DFT results

According to PBEsol ΔSCF on HSE06 geometries, a Si atom (bonded to 3 O at 1.61 to 1.62 Å and 1 S at 2.10 Å; bonded to the added S; 1.7 Å into the amorphous SiO2 from the interface) at an N dangling bond (backed by two Si) with S in place of the N (charge 0; 2.1 Å into the amorphous SiO2 from the interface) in a stack of SiO2/Si(001) structure after nitridation (remark: atoms' shifts narrowly missed their lab check; one small model of the interface; the frozen core made Si's shifts 12% too large in test molecules; includes this model's interface dipole) has a BE(Si 2p) − mean BE(Si 2p inside defect-free Si) of 3.15 eV, an initial-state part of ΔEB(Si 2p) w.r.t. the mean EB of interior sites in the Si with the defect absent of 1.57 eV and a final-state contribution to the Si 2p core-level shift relative to the mean line inside defect-free Si of 1.58 eV.